DFT results

## tetragonal Ga2CsAsS2 (No. 115)
r2SCAN meta-GGA results
magnetic moment per atom: 0.00 Bohr magnetons per atom

## rhombohedral Nb2Be2O5 (No. 160)
r2SCAN meta-GGA results
magnetic moment per atom: 0.02 Bohr magnetons per atom

## rhombohedral Ni6Co6CeB6 (No. 166)
r2SCAN meta-GGA results
magnetic moment per atom: 0.14 Bohr magnetons per atom

## Cs2Mo3Te3 (P-6m2)
r2SCAN+rVV10 results
magnetic moment per atom: 0.00 Bohr magnetons per atom

## tetragonal MoHfSi (No. 129)
r2SCAN meta-GGA results
magnetic moment per atom: 0.00 Bohr magnetons per atom

## hexagonal AlB (No. 194)
r2SCAN+rVV10 results
magnetic moment per atom: 0.00 Bohr magnetons per atom

## monoclinic CaB3O5F (No. 4)
r2SCAN meta-GGA results
magnetic moment per atom: 0.00 Bohr magnetons per atom

## scheelite-type calcium molybdenum oxide (No. 88)
r2SCAN meta-GGA results
magnetic moment per atom: 0.00 Bohr magnetons per atom